Relaxed structures from a DFT study of one Br atom on free-standing monolayer 1H-MoS2 with O in place of one S of the upper face

They can include metastable forms, forms that only their symmetry keeps from distorting, and reference structures, such as a clean host or a free molecule. Many lattices were held, and may come from another functional. Learned potentials proposed many of the starting structures, and made any amorphous part.

A sheet (1 Br, 27 Mo, 1 O and 53 S atoms, net moment 1 μB), relaxed in r2SCAN+rVV10:
82
Lattice="14.2902 8.2505 0 -14.2902 8.2505 0 0 0 17" pbc="T T F"
S 0.004 0.009 5.602
S -1.596 2.75 5.748
S 1.601 2.752 5.746
S -11.113 8.27 5.748
S 11.117 8.271 5.749
S -4.767 2.761 5.782
S 4.771 2.76 5.78
S -9.521 5.506 5.776
S -6.35 5.509 5.792
S -3.175 5.504 5.787
S 0.002 5.511 5.773
S 3.179 5.505 5.787
S 6.352 5.51 5.792
S 9.523 5.506 5.773
S -7.939 8.261 5.788
S -4.763 8.256 5.796
S -1.586 8.257 5.792
S 1.593 8.257 5.793
S 4.765 8.259 5.798
S 7.943 8.261 5.79
S -6.347 11.007 5.793
S -3.172 11.006 5.786
S 0.004 11.002 5.782
S 3.173 11.009 5.791
S 6.35 11.007 5.793
S -1.575 13.755 5.751
S 1.581 13.755 5.75
Mo -1.522 0.887 7.258
Mo 1.529 0.892 7.257
Mo -6.349 3.674 7.35
Mo -3.166 3.658 7.334
Mo 0.003 3.655 7.308
Mo 3.171 3.658 7.334
Mo 6.353 3.674 7.349
Mo -11.127 6.435 7.311
Mo -7.945 6.428 7.345
Mo -1.583 6.415 7.344
Mo 1.587 6.415 7.344
Mo 7.947 6.426 7.345
Mo 11.125 6.437 7.312
Mo -9.542 9.177 7.334
Mo 9.548 9.179 7.337
Mo -4.754 11.931 7.346
Mo -1.577 11.93 7.335
Mo 1.578 11.941 7.338
Mo 4.759 11.931 7.347
Mo 0.01 14.756 7.26
Mo -4.76 6.42 7.352
Mo 4.763 6.421 7.353
Mo -6.354 9.175 7.353
Mo -3.173 9.176 7.352
Mo 0.003 9.175 7.35
Mo 3.175 9.178 7.355
Mo 6.357 9.176 7.354
O 0.007 0.012 8.345
S -1.547 13.813 8.829
S -1.553 2.692 8.861
S 1.559 2.693 8.861
S -4.749 2.752 8.902
S 4.753 2.751 8.9
S -9.55 5.524 8.893
S -6.355 5.509 8.908
S -3.165 5.487 8.903
S 0.002 5.475 8.891
S 3.169 5.487 8.903
S 6.358 5.508 8.908
S 9.551 5.524 8.895
S -11.185 8.266 8.863
S -7.959 8.262 8.904
S -4.762 8.256 8.911
S -1.584 8.251 8.908
S 1.588 8.25 8.909
S 4.765 8.257 8.912
S 7.962 8.261 8.905
S 11.19 8.268 8.867
S -6.345 11.013 8.908
S -3.162 11.019 8.905
S 0.003 11.02 8.904
S 3.164 11.026 8.906
S 6.349 11.013 8.91
S 1.555 13.819 8.868
Br -1.845 13.621 11.398

A sheet (1 Br, 27 Mo, 1 O and 53 S atoms, net moment 1 μB), relaxed in r2SCAN+rVV10:
82
Lattice="14.2902 8.2505 0 -14.2902 8.2505 0 0 0 17" pbc="T T F"
S -0.001 0 5.843
S -1.598 2.744 5.975
S 1.597 2.744 5.974
S -4.768 2.752 6.009
S 4.767 2.753 6.008
S -9.525 5.499 6.004
S -6.351 5.502 6.02
S -3.178 5.499 6.016
S -0.001 5.504 6.004
S 3.176 5.499 6.016
S 6.35 5.502 6.02
S 9.524 5.499 6.004
S -11.116 8.262 5.975
S -7.94 8.252 6.015
S -4.764 8.251 6.025
S -1.59 8.25 6.02
S 1.589 8.25 6.021
S 4.763 8.251 6.025
S 7.939 8.253 6.016
S 11.115 8.262 5.976
S -6.351 11 6.02
S -3.174 11.001 6.016
S -0.001 10.997 6.01
S 3.173 11.001 6.016
S 6.349 11 6.02
S -1.579 13.746 5.976
S 1.577 13.746 5.976
Mo -1.533 0.885 7.489
Mo 1.532 0.885 7.488
Mo 0 3.646 7.539
Mo -11.134 6.428 7.539
Mo 11.132 6.428 7.54
Mo -0.001 14.732 7.489
Mo -6.35 3.666 7.577
Mo -3.167 3.652 7.562
Mo 3.166 3.652 7.561
Mo 6.349 3.667 7.576
Mo -7.947 6.42 7.573
Mo -4.763 6.414 7.581
Mo -1.586 6.41 7.573
Mo 1.585 6.41 7.573
Mo 4.761 6.413 7.58
Mo 7.946 6.419 7.574
Mo -9.545 9.167 7.561
Mo -6.356 9.168 7.58
Mo -3.173 9.171 7.581
Mo -0.001 9.169 7.577
Mo 3.173 9.171 7.581
Mo 6.354 9.168 7.58
Mo 9.544 9.167 7.562
Mo -4.759 11.923 7.573
Mo -1.58 11.933 7.562
Mo 1.579 11.933 7.562
Mo 4.757 11.923 7.574
O 0 0.001 8.582
S -4.75 2.743 9.127
S -1.558 2.684 9.091
S 1.558 2.684 9.09
S 4.749 2.742 9.126
S -9.555 5.516 9.121
S -6.357 5.501 9.136
S -3.168 5.481 9.131
S -0.001 5.469 9.121
S 3.166 5.481 9.131
S 6.356 5.5 9.136
S 9.553 5.516 9.121
S -1.586 8.246 9.137
S 1.585 8.246 9.136
S -11.187 8.259 9.09
S -7.961 8.253 9.131
S -4.764 8.251 9.139
S 4.763 8.25 9.139
S 7.96 8.253 9.131
S 11.186 8.259 9.091
S -6.35 11.005 9.136
S -3.164 11.018 9.131
S 0 11.017 9.127
S 3.163 11.018 9.131
S 6.348 11.006 9.136
S -1.546 13.81 9.091
S 1.544 13.81 9.091
Br -14.28 8.251 11.157

A sheet (1 Br, 27 Mo, 1 O and 53 S atoms, net moment 1 μB), relaxed in r2SCAN+rVV10:
82
Lattice="14.2902 8.2505 0 -14.2902 8.2505 0 0 0 17" pbc="T T F"
Br -1.578 13.781 5.642
S 0.001 0.01 8.051
S -1.599 2.748 8.195
S -4.77 2.761 8.227
S 1.596 2.75 8.195
S 4.766 2.759 8.228
S -9.525 5.506 8.221
S -6.353 5.509 8.238
S -3.179 5.503 8.234
S -0.002 5.51 8.22
S 3.175 5.503 8.234
S 6.348 5.508 8.238
S 9.518 5.506 8.22
S -11.118 8.27 8.196
S -7.943 8.261 8.235
S -4.767 8.256 8.243
S -1.591 8.256 8.238
S 1.589 8.256 8.238
S 4.762 8.257 8.243
S 7.939 8.26 8.235
S 11.113 8.272 8.194
S -6.351 11.007 8.239
S -3.176 11.004 8.233
S 0 10.999 8.226
S 3.169 11.009 8.234
S 6.347 11.006 8.238
S -1.578 13.756 8.243
S 1.578 13.755 8.194
Mo -1.525 0.885 9.706
Mo 1.522 0.889 9.706
Mo 0.006 14.754 9.709
Mo -6.353 3.673 9.795
Mo -3.17 3.656 9.781
Mo -0.001 3.654 9.756
Mo 3.167 3.656 9.782
Mo 6.348 3.673 9.795
Mo -11.132 6.433 9.758
Mo -7.949 6.427 9.792
Mo -4.764 6.419 9.799
Mo -1.588 6.415 9.791
Mo 1.584 6.415 9.791
Mo 4.759 6.42 9.799
Mo 7.944 6.425 9.792
Mo 11.122 6.439 9.761
Mo -9.547 9.176 9.782
Mo -6.358 9.174 9.799
Mo -3.176 9.176 9.799
Mo 0 9.174 9.795
Mo 3.171 9.177 9.799
Mo 6.353 9.175 9.799
Mo 9.544 9.178 9.782
Mo -4.758 11.93 9.792
Mo -1.579 11.929 9.784
Mo 1.573 11.941 9.781
Mo 4.755 11.931 9.791
O 0 0.01 10.799
S -1.557 2.69 11.309
S 1.554 2.691 11.31
S 4.749 2.75 11.348
S -4.753 2.751 11.347
S -9.555 5.523 11.339
S -3.169 5.486 11.35
S -0.002 5.475 11.338
S 3.165 5.486 11.35
S 9.549 5.522 11.341
S -11.19 8.263 11.31
S 7.959 8.261 11.349
S 11.185 8.266 11.313
S 0 11.02 11.349
S 3.16 11.026 11.348
S -1.548 13.818 11.314
S 1.547 13.818 11.313
S -6.359 5.508 11.354
S 6.354 5.508 11.354
S -7.963 8.261 11.351
S -4.766 8.256 11.358
S -1.587 8.251 11.353
S 1.584 8.251 11.354
S 4.761 8.257 11.358
S -6.349 11.012 11.354
S -3.166 11.022 11.352
S 6.345 11.012 11.354

A sheet (1 Br, 27 Mo, 1 O and 53 S atoms, net moment 1 μB), relaxed in r2SCAN+rVV10:
82
Lattice="14.2902 8.2505 0 -14.2902 8.2505 0 0 0 17" pbc="T T F"
Br 0.003 0.67 5.589
S -0.002 0.021 8.122
S -1.605 2.763 8.245
S 1.603 2.764 8.246
S -11.113 8.278 8.241
S 11.11 8.278 8.24
S -1.581 13.754 8.24
S 1.579 13.754 8.24
S -4.771 2.77 8.28
S 4.767 2.77 8.28
S -9.524 5.513 8.271
S -6.351 5.516 8.291
S -3.179 5.512 8.289
S -0.001 5.516 8.275
S 3.177 5.512 8.289
S 6.349 5.516 8.291
S 9.521 5.512 8.27
S -7.94 8.267 8.285
S -4.764 8.263 8.296
S -1.59 8.261 8.291
S 1.588 8.261 8.292
S 4.762 8.263 8.297
S 7.937 8.268 8.285
S -6.352 11.014 8.289
S -3.174 11.012 8.284
S -0.001 11.006 8.278
S 3.172 11.012 8.285
S 6.349 11.014 8.29
Mo -1.534 0.902 9.752
Mo 1.531 0.901 9.753
Mo -6.353 3.681 9.849
Mo -3.17 3.666 9.836
Mo -0.001 3.658 9.809
Mo 3.168 3.666 9.836
Mo 6.35 3.681 9.848
Mo -11.134 6.442 9.804
Mo -7.948 6.434 9.843
Mo -1.587 6.422 9.846
Mo 1.585 6.421 9.846
Mo 7.946 6.434 9.842
Mo 11.132 6.441 9.803
Mo -9.545 9.183 9.831
Mo -0.001 9.18 9.848
Mo 9.542 9.183 9.831
Mo -4.757 11.937 9.841
Mo -1.579 11.944 9.83
Mo 1.577 11.944 9.83
Mo 4.755 11.937 9.842
Mo -0.001 14.743 9.753
Mo -4.763 6.427 9.853
Mo 4.761 6.427 9.853
Mo -6.356 9.182 9.85
Mo -3.174 9.184 9.851
Mo 3.171 9.183 9.852
Mo 6.354 9.182 9.851
O -0.002 0.013 10.838
S -1.558 2.696 11.364
S 1.555 2.696 11.364
S -4.754 2.755 11.399
S 4.751 2.756 11.399
S -9.557 5.531 11.388
S -6.36 5.516 11.408
S -3.169 5.495 11.405
S -0.001 5.479 11.392
S 3.167 5.495 11.406
S 6.358 5.515 11.407
S 9.555 5.531 11.386
S -11.188 8.271 11.358
S -7.962 8.268 11.4
S -4.765 8.266 11.41
S -1.587 8.258 11.408
S 1.584 8.258 11.408
S 4.763 8.265 11.411
S 7.96 8.267 11.401
S 11.186 8.27 11.358
S -6.347 11.02 11.406
S -3.163 11.032 11.4
S -0.001 11.03 11.396
S 3.16 11.032 11.401
S 6.345 11.02 11.407
S -1.547 13.824 11.358
S 1.545 13.825 11.358

A sheet (1 Br, 27 Mo, 1 O and 53 S atoms, net moment 1 μB), relaxed in r2SCAN+rVV10:
82
Lattice="14.2902 8.2505 0 -14.2902 8.2505 0 0 0 17" pbc="T T F"
Br -0.003 11.184 5.661
S -0.001 0.007 8.031
S -1.598 2.749 8.176
S 1.596 2.75 8.175
S -4.769 2.76 8.209
S 4.767 2.76 8.209
S -9.524 5.507 8.204
S -6.352 5.51 8.221
S -3.179 5.502 8.215
S -0.001 5.51 8.201
S 3.176 5.502 8.215
S 6.35 5.51 8.22
S 9.522 5.506 8.203
S -11.116 8.271 8.177
S -7.942 8.261 8.218
S -4.764 8.258 8.226
S -1.593 8.253 8.218
S 1.591 8.253 8.218
S 4.761 8.258 8.225
S 7.939 8.261 8.216
S 11.114 8.272 8.176
S -6.352 11.007 8.22
S -3.176 11.009 8.215
S 3.174 11.009 8.215
S 6.35 11.007 8.22
S -1.58 13.759 8.175
S 1.579 13.759 8.176
S -0.001 11.007 8.254
Mo -1.525 0.887 9.686
Mo 1.523 0.888 9.686
Mo -0.001 3.654 9.737
Mo -11.132 6.437 9.74
Mo 11.13 6.437 9.738
Mo -0.001 14.749 9.687
Mo -6.352 3.674 9.778
Mo -3.169 3.657 9.763
Mo 3.167 3.657 9.762
Mo 6.349 3.674 9.777
Mo -7.948 6.427 9.775
Mo -4.762 6.42 9.781
Mo -1.589 6.414 9.772
Mo 1.586 6.414 9.772
Mo 4.76 6.42 9.78
Mo 7.946 6.428 9.773
Mo -9.545 9.177 9.764
Mo -6.356 9.176 9.782
Mo -3.172 9.178 9.781
Mo -0.001 9.166 9.779
Mo 3.17 9.179 9.78
Mo 6.354 9.175 9.781
Mo 9.544 9.177 9.763
Mo -4.76 11.93 9.773
Mo -1.585 11.946 9.765
Mo 1.582 11.945 9.765
Mo 4.757 11.93 9.774
O -0.001 0.007 10.775
S -1.556 2.69 11.29
S 1.554 2.691 11.29
S -4.752 2.75 11.329
S 4.75 2.751 11.329
S -9.555 5.523 11.321
S -6.358 5.508 11.337
S -3.168 5.486 11.331
S -0.001 5.476 11.318
S 3.166 5.486 11.331
S 6.356 5.509 11.336
S 9.553 5.524 11.32
S -1.588 8.249 11.337
S 1.585 8.249 11.337
S -11.189 8.266 11.292
S -7.961 8.261 11.334
S -4.763 8.258 11.339
S 4.761 8.258 11.338
S 7.959 8.261 11.332
S 11.187 8.266 11.291
S -6.349 11.013 11.337
S -3.166 11.025 11.333
S -0.002 11.022 11.332
S 3.163 11.025 11.334
S 6.347 11.012 11.337
S -1.548 13.823 11.294
S 1.546 13.823 11.294

A sheet (1 Br, 27 Mo, 1 O and 53 S atoms, net moment 1 μB), relaxed in r2SCAN+rVV10:
82
Lattice="14.2902 8.2505 0 -14.2902 8.2505 0 0 0 17" pbc="T T F"
Br -1.446 13.656 5.645
S 0.009 0.004 8.047
S -1.591 2.742 8.193
S 1.604 2.745 8.191
S -4.762 2.755 8.225
S -9.516 5.499 8.218
S -6.344 5.502 8.236
S -3.171 5.497 8.232
S 0.006 5.504 8.218
S 3.183 5.498 8.231
S 6.356 5.503 8.235
S 9.526 5.499 8.216
S -4.758 8.249 8.24
S -1.583 8.249 8.236
S 1.597 8.249 8.235
S -11.109 8.263 8.192
S -7.934 8.254 8.231
S 4.769 8.252 8.24
S 7.947 8.255 8.232
S 11.121 8.267 8.191
S -9.515 11.004 8.224
S -6.342 11 8.235
S -3.168 10.997 8.231
S 0.009 10.991 8.224
S 3.178 11.001 8.232
S 6.356 11 8.236
S -1.568 13.747 8.239
S 1.588 13.747 8.191
Mo -1.517 0.879 9.703
Mo 1.531 0.883 9.702
Mo 0.016 14.746 9.706
Mo 0.006 3.648 9.753
Mo -6.345 3.667 9.793
Mo -3.162 3.65 9.779
Mo 3.175 3.651 9.778
Mo -11.123 6.426 9.754
Mo -7.94 6.421 9.789
Mo -4.755 6.413 9.797
Mo -1.58 6.408 9.789
Mo 1.591 6.408 9.788
Mo 4.768 6.414 9.796
Mo 7.952 6.419 9.788
Mo 11.13 6.432 9.756
Mo -9.538 9.17 9.778
Mo -6.349 9.168 9.796
Mo -3.168 9.169 9.797
Mo 0.008 9.166 9.793
Mo 3.179 9.171 9.796
Mo 6.361 9.169 9.797
Mo 9.552 9.172 9.779
Mo -7.933 11.918 9.792
Mo -4.75 11.924 9.788
Mo -1.57 11.922 9.781
Mo 1.583 11.933 9.779
Mo 4.764 11.923 9.789
O -14.281 8.254 10.795
S -4.745 2.744 11.345
S -1.549 2.683 11.306
S 1.563 2.686 11.307
S -9.546 5.516 11.336
S -3.161 5.48 11.348
S 0.006 5.469 11.336
S 3.174 5.481 11.346
S -11.181 8.257 11.306
S -7.954 8.255 11.347
S 7.967 8.254 11.346
S 11.193 8.259 11.31
S -9.532 10.994 11.344
S -3.158 11.015 11.349
S 0.008 11.012 11.347
S 3.168 11.018 11.346
S -4.734 13.766 11.337
S -1.54 13.812 11.31
S 1.556 13.811 11.31
S -6.351 5.501 11.352
S 6.363 5.502 11.351
S -4.758 8.25 11.355
S -1.579 8.244 11.351
S 1.592 8.243 11.352
S 4.769 8.251 11.355
S -6.341 11.006 11.35
S 6.353 11.006 11.352
